TaMoN2 [P2, no. 3] was studied in LDA, where its density of states within about 0.4 eV of the Fermi level equals 0.386 states/eV per atom.
Within HSE06, the (100) surface of Ti3CN2 [P4/nmm, no. 129] (7.5 Å film) is found to have a work function of 3.20 eV.